Computed values

hexagonal gallium nitride, (Nᵢ–B_Ga) defect complex, charge 0, spin 1/2, about Cs symmetry, nucleus: Ga with 4 N at 1.91 to 2.01 Å, 2.41 Å from the atom with the most spin, mean of 2 alike
functional: HSE06
remark: the isotropic part lacks core polarization
⁶⁹Ga principal hyperfine coupling constant (smallest in magnitude): 55.7 MHz
middle principal value of A(⁶⁹Ga) by magnitude: 59.1 MHz
⁶⁹Ga A-tensor eigenvalue of largest magnitude: 81.4 MHz

IGZO (InGaZnO₄) (P2/m, #10), (Zn_Ga–N_O) defect complex, Ga and Zn ordered in rows, charge +3, spin 1/2, on the O site with 1 Ga and 3 In at a mean 2.15 Å, about C1 symmetry, nucleus: Ga with 5 O at 1.85 to 2.23 Å, 3.52 Å from the atom with the most spin
functional: HSE06
remark: the isotropic part lacks core polarization
⁶⁹Ga principal hyperfine coupling constant (smallest in magnitude): 0.09 MHz
middle principal value of A(⁶⁹Ga) by magnitude: 0.22 MHz
⁶⁹Ga A-tensor eigenvalue of largest magnitude: 1.42 MHz